Computed values

crystal, symmetry, method, remark, energy of formation [eV/atom]
ordered Rb0.4Li0.6I, C2/m, DFT (LDA), doubtful: it includes the strain energy of another functional's geometry, -1.62
potassium indium selenide KInSe2, I-4m2, DFT-r2SCAN, -, -1.07
zinc hafnium nitride ZnHfN2, P3m1, DFT-r2SCAN, -, -1.25
Be3Hg3S4Se2, P3m1, DFT-HSE06, -, -0.51